Computed values

hydroxylated (0001) surface of hexagonal La₂O₃ with 10.0 OH groups per nm², surface O atom (bonded to O and 5 La; 3.5 Å below the adsorbate-free surface's top heavy atom) beside reacted F2 (split into 2 × F (on La)), coverage 0.83 × 10¹⁴ cm⁻²
functional: r²SCAN+rVV10
remark: one of several forms of this termination; the surface is metastable, as it has a lower form; other products may be lower
O–O bond length: 1.46 Å
minimum bond distance r_min(O–La): 2.46 Å
longest O–La bond: 2.87 Å

alpha-alumina [R3̄c], oxygen interstitial paired with an oxygen interstitial, q = +2, point group C1
functional: r2SCAN
oxygen–oxygen bond distance (shortest in the defect centre): 1.341 Å
O–O interatomic distance ranked 2nd shortest at the defect: 1.378 Å
total spin moment m_spin: 2 Bohr magnetons

fluorite calcium fluoride, oxygen incorporated on the fluorine sublattice paired with oxygen incorporated on the fluorine sublattice, +1 charge state, mmm symmetry
functional: PBEsol at r²SCAN's lattice
oxygen–oxygen bond distance in the defect centre: 1.340 Å

hydroxyl-covered monoclinic ZrO₂(1̄11) with a bridging OH density of 4.5 × 10¹⁴ cm⁻², O atom (bonded to O and 3 Zr of the surface) of adsorbed atomic O, coverage 0.75 × 10¹⁴ cm⁻²
functional: r²SCAN+rVV10
remark: a bond of the surface opens
distance from O to the surface O atom it is bonded to: 1.48 Å
distance from O to the nearest surface Zr atom: 2.19 Å
longest O–Zr(surf) bond length: 2.29 Å
vertical offset Δz from the highest non-H atom of the pre-adsorption surface: -1.7 Å